Calculated properties

When Cs$_{4}$CdFeF$_{8}$ (space group Cmmm) is calculated with HSE, the average bond length from Fe to its 6 closest atoms is 2.114 angstrom.

We ran GGA-PBEsol on Ta$_{2}$MnFe$_{7}$Cd$_{2}$ (space group Pm) and found that its average bond length from Fe to its 6 closest atoms is 2.386 angstrom and its average bond length from Mn to its 6 closest atoms is 2.384 angstrom.

When iron orthotantalate (space group C2/m) is calculated with r²SCAN, the average bond length from Fe to its 6 closest atoms is 2.036 angstrom.